Q: What does HSE06 give for Lu at the Hf position in HfO₂ (No. 29) (charge +1, spin 1, about C1 symmetry, nucleus: O with 2 Hf at 2.02 to 2.13 Å and 1 Lu at 2.39 Å, 2.96 Å from the atom with the most spin) (remark: a lower, rearranged state exists; the electron may be partly the host's own)?
A: The p contribution to the site's PAW-sphere spin magnetisation is 0.341 electrons.